DFT results

At the r²SCAN-D4//PBE0-D3(BJ) level, the gas-phase reaction Al(NMe2)2(OH) → Al(NMe2)(OH) + NMe2 (remark: not checked against measurements) shows an enthalpy of bond dissociation at 298 K of 345.2 kJ/mol.
According to RPBE on r²SCAN geometries, the recoil ejection of Cl from the surface of Cl/Si(100) at a coverage of 1.7 nm⁻² (substrate initially bare with p(2×2) buckled dimers) (outermost Cl coordinated to 1 Si of the surface, kicked straight out along the normal, lateral cell area 1.18 nm², 0 K) (remark: the same calculation in r2SCAN missed its lab check on differences between elements' cohesive energies) has an energy cost of removing a neutral chlorine atom with all atomic positions fixed of 3.86 eV.
According to LC-ωPBE-D3(BJ)/SMD//B3LYP-D4 with no outer waters, the reaction of [VO(OH)3] with HF in water to give [VOF(OH)2] and H2O (remark: not checked against measurements, and ωB97M-V/SMD's mean absolute error on binding constants is 8.1 log units) has a logarithm of the equilibrium constant (log_10 K) at 25 °C of 5.1.
At the HSE06 level, a Si vacancy near the interface of HfO2/SiO2 on Si0.75Ge0.25(001) strained to Si (1.7 Å into the Si0.75Ge0.25 from interface 1, the upper (001) face of Si0.75Ge0.25 against SiO2, at a site bonded to 1 Ge + 3 Si) (remark: one site in one model; a nearby site is lower; a lower state of another sort isn't counted; includes a wider rearrangement of the stack; not converged with the cell's size; an unsure charge correction; this method missed its lab check; includes rebonding) shows a configuration-coordinate difference ΔQ between the 0 and -4 charge states of 13.4 amu^½ Å.
At the ωB97X-D3(BJ) level, gaseous SeCl(OMe)⁻ (doublet, anion of: chloro(methoxo)selenium) shows a Se–Cl separation of 2.628 Å, a Se–O separation of 1.871 Å and a θ(Cl–Se–O) of 164 °.
According to PBE0-D3(BJ)//ωB97X-D3(BJ), gaseous MoCl2(OEt)⁺ (triplet, cation of: dichloro(ethoxo)molybdenum) (remark: the singlet is spin-contaminated, so the true gap is probably about twice this) has a S–T gap E_singlet − E_triplet (without ZPVE) of 0.28 eV.
At the HSE06 on r²SCAN geometries level, an In atom (bonded to 5 O; 3.03 Å from the defect) at interstitial H (charge +1; as a hydroxyl; nearest metals Zn at 2.5 Å, In at 2.7 Å, In at 2.7 Å, In at 2.7 Å and Zn at 2.9 Å) in amorphous multicomponent oxide with In, Ga and Zn cations in a mole ratio of 2:1:3 (remark: such values missed their lab check, which had only other elements; a learned potential made the glass; includes a lasting rearrangement of the glass) shows a quadrupole coupling constant C_Q of ¹¹⁵In of 246 MHz.
According to r²SCAN+rVV10, the band of the antisymmetric C-H stretch of CH3 bonded to N (the lower in wavenumber of 2 such; 2 modes per cell) at the reacting site after the step O-H* + SiMe2(NMe2)2 → O-SiMe2(NMe2)* + HNMe2 on hydroxylated α-Al2O3(0001) (15.3 bridging OH/nm²) (simulation cell of 1.4 nm²) (remark: such values missed their lab check in r2SCAN+rVV10; the product may have lower forms) has an intensity-weighted average harmonic wavenumber of 2991 cm^-1, a ν_anh (Morse estimate) of 2856 cm^-1 and a harmonic frequency with H replaced by D of 2214 cm^-1.
At the transition-state theory on r²SCAN+rVV10 level, tricarbonyl(trimethylenemethane)ruthenium adsorbed on a full inhibitor layer of butylamine (bound by BuNH2 → C4H10N* + ½ H2; 5.6 per nm²), less one molecule per cell, on bare TiN(100) (1.78 nm² cell) (remark: not checked against measurements; its electronic state is in doubt; with estimated vibrations) shows an Arrhenius activation energy for molecular desorption (250 °C) of 0.65 eV, a log10 of the frequency factor for molecular desorption in s⁻¹ at 250 °C of 17.6, a log10(k_des/s⁻¹) for molecular desorption at 150 °C of 9.8, a log10(k_des/s⁻¹) for molecular desorption at 250 °C of 11.3 and a log10(k_des/s⁻¹) for molecular desorption at 350 °C of 12.3.
At the r²SCAN+rVV10//rev-vdW-DF2 level, Al(CH3CH(CH2)CH3)2(iPr-amd) adsorbed on Al-terminated θ-CuAl2(001) (iPr-amd: N,N'-diisopropylacetamidinate) (remark: the same calculation in rev-vdW-DF2 missed its lab check) shows a binding energy to the surface (negative if bound) of -1.09 eV and a formation energy referenced to solid Al and gas-phase CH4, NH3 and H2 of 10.92 eV.
At the PBE0-D3(BJ) level, the gas-phase reaction SiF3(OEt) → SiF3 + OEt (remark: not checked against measurements) shows an enthalpy of bond dissociation at 298 K of 494.3 kJ/mol and a ΔrS(298 K, 1 bar) of 185 J/(mol K).
At the r2SCAN level, a Ga atom (with a share of the trapped electrons; neighbours O at 1.88, 1.90 and 1.95 Å; nearest metal Ga at 2.40 Å; 2.98 Å from the defect) at an O vacancy holding one H (charge -1; as H on metal; the missing O was bonded to 3 Ga; nearest metals Ga at 1.9 Å, Ga at 1.9 Å, Ga at 2.3 Å, Zn at 3.2 Å and Ga at 3.3 Å) in a-Ga-Zn-O (cation ratio Ga:Zn = 2:1) (remark: not checked against measurements; a learned potential made the glass; metals trap two of the electrons, and in HSE06 such forms are almost never as stable as charge +1; without the cell's charged background, about 0.2 eV higher per unit of positive charge; with the core hole its sign may differ) shows a Ga 1s binding energy shift in the initial-state approximation, relative to the Ga mean in the pristine film of -0.13 eV and a change in the atom's initial-state Ga 1s binding energy on introducing the defect of -0.15 eV.
At the PBEsol (partly with r²SCAN force constants) + T-matrix and Boltzmann transport level, a Ru-on-B substitution in c-BN (1E20 defects/cc, defect charge +1, free-carrier scattering off) (remark: the same calculation in r2SCAN missed its lab check on dopants that give free carriers; the defect's scattering is probably a little low; from a small supercell, whose images affect the defect strongly) shows a phonon thermal conductivity at room temperature with mean free paths limited to 20 nm by boundary scattering of 59.1 W/m·K, a phonon thermal conductivity at room temperature with mean free paths limited to 100 nm by boundary scattering of 149 W/m·K and a phonon thermal conductivity at room temperature with mean free paths limited to 1000 nm by boundary scattering of 260 W/m·K.
According to PBEsol (partly with r²SCAN force constants) + T-matrix and Boltzmann transport, As at an interstitial site in alpha-Ge (1E20 defects/cc, defect charge -1, free-carrier scattering off) (remark: the same calculation in r2SCAN missed its lab check on dopants that give free carriers; from a small supercell, whose images affect the defect strongly; the host's gap nearly or wholly closes in this functional) has a phonon thermal conductivity at room temperature with mean free paths limited to 20 nm by boundary scattering of 5.00 W/m·K, a phonon thermal conductivity at room temperature with mean free paths limited to 100 nm by boundary scattering of 8.32 W/m·K and a phonon thermal conductivity at room temperature with mean free paths limited to 1000 nm by boundary scattering of 12.8 W/m·K.
At the r²SCAN+rVV10 level, the etch step (*O)SiF3 + HBr(g) → *OH + SiBrF3(g) (HBr breaking the last Si-O back bond; once the site has reacted with 2 HF) on OH-terminated amorphous SiO2 (4.1 OH nm⁻²) (initial d(Si-F) = 1.56, 1.57, 1.57 Å and d(Si-O) = 1.60 Å at the reacting Si, 1.60 Å bond broken, cell area 1.45 nm²) (remark: one patch of a glass that a learned potential made; one site of one small amorphous model; the surface is metastable, as it has a lower form) shows a highest occupied eigenvalue of the reacted slab, referenced to the vacuum level, with no gas-phase products present of -7.96 eV, a lowest unoccupied energy level of the slab relative to vacuum after the reaction step and removal of any gaseous product of -1.71 eV and a dipole moment change Δμz per cell (z pointing out of the surface, after minus before the step, any volatile product removed) of 0.05 e Å.
At the LC-ωPBE-D3(BJ)/SMD//B3LYP-D4 with no outer waters level, the aqueous conversion of [Mn(OH)(H2O)5]⁺ (octahedral, sextet) to [Mn(OH)(H2O)4]⁺ (trigonal bipyramidal, sextet) (balanced by liquid water) (remark: not checked against measurements) shows a standard-state Gibbs free energy change (25 °C) of 1.0 kJ/mol.